According to BEEF-vdW, Ba2ScFeO6 (P4/mmm, No. 123) (all spins aligned parallel) has a maximum site-projected spin moment of 2.532 Bohr magnetons.

At the HISS level, Er2TeS (R-3m, No. 166) shows a maximum site-projected spin moment of 2.998 Bohr magnetons.

At the BEEF-vdW level, Rb2MnH4 (I4/mmm, No. 139) (remark: not the ground state; doubtful: it relaxed to a cell whose proportions differ from the given one's by over 8%) shows a maximum site-projected spin moment of 4.393 Bohr magnetons.

According to HSE12s, Rh4CoSi2 (R-3m, No. 166) (all spins aligned parallel) has a maximum site-projected spin moment of 2.432 Bohr magnetons.